Calculated properties

Calculations on In2ClI in Amm2 (biaxial ε_∥ = +3.6%, (001) plane) with rVV10 yield an elastic strain energy of 9.424 meV atom⁻¹ and an avg. in-plane stress (+ = tension) of 1.149 GPa.

Calculations on TiHfS4 in P-3m1 (uniaxial [0001] strain of +2.4%) with PBE+D3(BJ) yield an elastic strain energy of 1.265 meV atom⁻¹ and a uniaxial stress (tension positive) of 0.992 GPa.

With SevenNet-l3i5 (machine-learned potential), we obtain for Sn2CdAu in P-6m2 (uniaxial [11-20] strain of +1.2%) an elastic strain energy of 0.171 meV atom⁻¹ and a uniaxial stress (tension positive) of 0.179 GPa.

Calculations on InSn5 in F222 (-1% biaxial strain in the (001) plane) with PET-OMat-S (machine-learned potential) yield an elastic strain energy of 1.301 meV atom⁻¹ and an avg. in-plane stress (+ = tension) of -0.756 GPa.

Calculations on Ge3Si in R3m (biaxial ε_∥ = -1%, (10-10) plane) with Tersoff (force field) yield an elastic strain energy of 2.476 meV atom⁻¹ and an avg. in-plane stress (+ = tension) of -1.857 GPa.

Calculations on ZnCd2SeTe2 in Imm2 (biaxial ε_∥ = +3%, (100) plane) with Stillinger-Weber (force field) yield an elastic strain energy of 13.82 meV atom⁻¹ and an avg. in-plane stress (+ = tension) of 2.393 GPa.

Calculations on SnSi4C5 in I-4m2 (biaxial ε_∥ = -0.75%, (001) plane) with PBE yield an elastic strain energy of 1.571 meV atom⁻¹ and an avg. in-plane stress (+ = tension) of -2.870 GPa.

With MACE-MPA-0 (machine-learned potential), we obtain for In3CoLu2 in P6_3/mmc (uniaxial [0001] strain of -1.2%) an elastic strain energy of 1.263 meV atom⁻¹ and a uniaxial stress (tension positive) of -1.563 GPa.